Calculated properties

| formula | symmetry | theory | result |
|---|---|---|---|
| CaMgIn$_2$ | P4/mmm | r2SCAN meta-GGA | imaginary part of the interband dielectric function at 0.5 eV 41; imaginary part of the interband dielectric function at 0.75 eV 36; imaginary part of the interband dielectric function at 1 eV 38; imaginary part of the interband dielectric function at 1.25 eV 37; imaginary part of the interband dielectric function at 1.5 eV 28; imaginary part of the interband dielectric function at 2 eV 14 |
| Ca$_2$PdZn$_3$Al$_4$ | P-4m2 | r2SCAN meta-GGA | imaginary part of the interband dielectric function at 3 eV 12; imaginary part of the interband dielectric function at 5 eV 5.2 |
| PdPt$_2$Al$_2$ | P4/mbm | r2SCAN meta-GGA | imaginary part of the interband dielectric function at 0.5 eV 58; imaginary part of the interband dielectric function at 0.75 eV 36; imaginary part of the interband dielectric function at 1 eV 27; imaginary part of the interband dielectric function at 1.25 eV 21; imaginary part of the interband dielectric function at 1.5 eV 19; imaginary part of the interband dielectric function at 2 eV 18 |
| YMg$_2$S$_3$ | P-3m1 | r2SCAN meta-GGA | imaginary part of the interband dielectric function at 0.5 eV 0.00; imaginary part of the interband dielectric function at 0.75 eV 0.02; imaginary part of the interband dielectric function at 1 eV 0.15; imaginary part of the interband dielectric function at 1.25 eV 0.31; imaginary part of the interband dielectric function at 1.5 eV 0.36; imaginary part of the interband dielectric function at 2 eV 2.3 |
| Sc2MgIn2 | P4/mbm | r2SCAN meta-GGA | imaginary part of the interband dielectric function at 3 eV 8.4; imaginary part of the interband dielectric function at 5 eV 10 |
| LaAu9Ga3 | C2/m | r2SCAN meta-GGA | imaginary part of the interband dielectric function at 0.5 eV 124; imaginary part of the interband dielectric function at 0.75 eV 75; imaginary part of the interband dielectric function at 1 eV 50; imaginary part of the interband dielectric function at 1.25 eV 35; imaginary part of the interband dielectric function at 1.5 eV 27; imaginary part of the interband dielectric function at 2 eV 15 |
| KBaPb4 | F-43m | r2SCAN meta-GGA | imaginary part of the interband dielectric function at 0.5 eV 63; imaginary part of the interband dielectric function at 0.75 eV 28; imaginary part of the interband dielectric function at 1 eV 14; imaginary part of the interband dielectric function at 1.25 eV 8.7; imaginary part of the interband dielectric function at 1.5 eV 6.0; imaginary part of the interband dielectric function at 2 eV 4.8 |
| Mg$_8$RhAg$_2$ | C2/m | r2SCAN meta-GGA | imaginary part of the interband dielectric function at 3 eV 8.0; imaginary part of the interband dielectric function at 5 eV 2.3 |